Task: estimate the r²SCAN+rVV10 result for HBr/GaN(10-10) (4.1 molecules nm⁻² adsorbed on the clean surface) (A = 0.99 nm² per surface cell) (remark: from a provisional projection).
Answer: average H–N ICOHP of added H bonded to 1 N -8.60 eV and mean ICOBI per H–N bond, added H with 1 N neighbours 0.83

Q: What does r²SCAN+rVV10 give for AlN(0001) with 8.0 × 10¹⁴ HCl/cm² adsorbed on an initial termination of 75% Al–OH and 25% Al–H2O (A = 1.00 nm² per surface cell) (remark: a rebuilt layer, which a real surface needn't reach; from a provisional projection; the polar slab has an unscreened field; the starting surface has a lower form)?
A: The average H–N ICOHP of added H bonded to 1 N is -9.06 eV and the mean ICOBI per H–N bond, added H with 1 N neighbours is 0.82.